At the hybrid DFT (HSE06) level, a nitrogen atom occupying an arsenic lattice site complexed with a gallium-on-arsenic antisite defect in GaAs (charge 0, spin 1, about Cs symmetry, nucleus: Ga with 3 As at 2.46 to 2.47 Å and 1 Ga at 2.48 Å, 2.48 Å from the atom with the most spin) (remark: the ground state is unsure; the isotropic part lacks core polarization) shows an isotropic ⁶⁹Ga hyperfine coupling a of 89.7 MHz and an axial ⁶⁹Ga hyperfine coupling b (A∥ = a + 2b) of 11.5 MHz.

According to PBEsol on HSE06 geometries, Ir on Si's site in α-quartz SiO2 (space group P3221) (charge -1, spin 1, about C2 symmetry, nucleus: Si with 4 O at 1.60 to 1.62 Å, 3.03 Å from the atom with the most spin, mean of 2 alike) (remark: the isotropic part lacks core polarization) has an isotropic ²⁹Si hyperfine coupling a of 2.92 MHz and an axial ²⁹Si hyperfine coupling b (A∥ = a + 2b) of -0.51 MHz.

According to hybrid DFT (HSE06), W on Ga's site with added H near the interface of amorphous Al2O3 on β-Ga2O3(-201) (β-Ga2O3, 7.0 Å from interface 1) (remark: one site in one model; the passivant doesn't stay bonded at the defect; its depth differs with its charge; not checked against measurements) has a transition level above valence band of β-Ga2O3 (+4/+3) of 1.68 eV, a transition level above valence band of β-Ga2O3 (+3/+2) of 2.56 eV and a transition level above valence band of β-Ga2O3 (+2/+1) of 3.58 eV.

According to harmonic transition-state theory on rev-vdW-DF2, the reaction Hf(CH3O)(MeCp)2* → Hf(CH3O)(MeCp)* + (MeCp)* on Hf/N-terminated HfN(100) (remark: this method missed its lab check on barriers; only an estimate, as no saddle converged) has a log10 of the forward rate constant in s⁻¹ (200 °C) of 11.5, a log10 of the forward rate constant in s⁻¹ (300 °C) of 11.8, a log10 of the forward rate constant in s⁻¹ (400 °C) of 12.1 and a log10 of the backward rate constant in s⁻¹ (300 °C, per site at unit coverages) of 4.8.

At the r2SCAN+rVV10 level, Sc-substituted Pbca Hf0.5Zr0.5O2 (antipolar orthorhombic), Sc/(all cations) = 12.5%, compensating O vacancy site fraction = 3.12% (epitaxially strained to the (001) plane of the polar phase at 0% biaxial strain, in its own lowest-energy orientation, single Hf14Zr14Sc4O62 SQS) shows a volume per cation site of 33.41 Å³ and a mean in-plane stress (positive if tensile) of 1.7 GPa.

According to PBEsol with a finer k-mesh on r2SCAN+rVV10 geometries, a shorted capacitor of tetragonal (P4mm) PbTiO3 (001) between Au(001) electrodes (16 cation planes thick, ending in TiO2 below and PbO above, fcc Au strained to fit the film, abrupt single-domain model, polarized toward the top interface, reached by spontaneous reversal from the opposite polarity) (remark: the same calculation in HSE06 missed its lab check; the electrode is strained by up to 5.7%) has an electron barrier (interface that the polarization points away from) of 1.08 eV, an electron barrier (interface that the polarization points toward) of 0.33 eV, a hole barrier (interface that the polarization points away from) of 0.56 eV and a hole barrier (interface that the polarization points toward) of 1.31 eV.

At the RPBE ΔSCF on r2SCAN+rVV10 geometries level, a surface Ru atom (bonded to 6 Al and 4 Ru, and to 2 C of the adsorbate; 0.2 Å above the adsorbate-free surface's top heavy atom; one of 2 alike) beside intact adsorbed phenol on pristine RuAl (110) facet (at a coverage of 1.00/nm²) (remark: its lab check passed, but had no case like this; its calibration, in a metal, may not carry over) shows a core-level Ru 3d5/2 binding energy (from the Fermi level, calibrated to one measured line) of 278.92 eV.

At the PBEsol on HSE06 geometries level, N on B's site in h-BN (space group P63/mmc) (at the measured lattice, charge +1, spin 1/2, about D3h symmetry, nucleus: B with 3 N at 1.44 to 1.46 Å, 5.0 Å from the atom with the most spin, mean of 6 alike) shows an isotropic ¹¹B hyperfine coupling a of -0.37 MHz, an axial ¹¹B hyperfine coupling b (A∥ = a + 2b) of 0.17 MHz, a quadrupole coupling eQVzz/h of ¹¹B of 3.41 MHz and a net spin on the atom (in its Voronoi cell) of 0.000 electrons.

According to HSE06 ΔSCF on r2SCAN+rVV10 geometries, a surface O atom (bonded to 2 La, and to Ta of the adsorbate; level with the adsorbate-free surface's top heavy atom) beside the adsorbed product of the step O-H* + O-Ta(NMe2)4* → (O)2Ta(NMe2)3* + HNMe2 (earlier: Ta(NMe2)5 binds at O-H and loses NMe2 as HNMe2) on hexagonal La2O3(0001) hydroxylated to 10.0 OH groups/nm² (at a coverage of 0.83/nm²) (remark: its lab check passed, but had no case like this; one of several forms of this termination; the surface is metastable, as it has a lower form; the substrate's O line converged slowly; the product may have lower forms; a little less sure, as it converged slowly) has a core-level O 1s binding-energy shift (relative to the substrate's own line) of 0.66 eV.

At the r2SCAN-D4//ωB97X-D3(BJ) level, the gas-phase ion-pair formation e⁻ + SbMe2(OSiMe3) → SbMe2⁺ + OSiMe3⁻ + e⁻ (remark: not checked against measurements) shows a thermochemical threshold energy at 0 K of 8.36 eV.

At the rev-vdW-DF2 level, Rh(MeCp)(chd) adsorbed on Rh(211) precovered with 1.7 (MeCp) per nm² (1.78 nm² cell, chd: 1,3-cyclohexadiene) (remark: an adsorbed state may be short-lived; the layer has a lower arrangement that the search missed) shows a net Bader charge on the adsorbate of 0.02 e, a work function change on adsorption of -0.45 eV and a highest harmonic wavenumber of the adsorbate of 3113 cm-1.

At the HSE06 + one-dimensional multiphonon theory level, a silver atom occupying a hafnium lattice site in ordered Hf0.5Zr0.5O2 (space group Pc) (net spin moment: 0 μB for charge -1, 1 μB for charge -2) (remark: the host also self-traps holes; other routes probably dominate; depends on where the coupling is taken; such values missed their lab check badly, and real capture can be far faster) shows a direct multiphonon capture cross-section at 300 K (hole capture at charge -2) of 4e-17 cm², a direct multiphonon capture cross-section at 150 K (hole capture at charge -2) of 4.2e-17 cm², a direct multiphonon capture cross-section at 450 K (hole capture at charge -2) of 5.4e-17 cm², a direct multiphonon capture coefficient at 300 K (hole capture at charge -2) of 3e-10 cm³/s and an activation energy of the capture cross-section near 300 K (hole capture at charge -2) of 0.01 eV.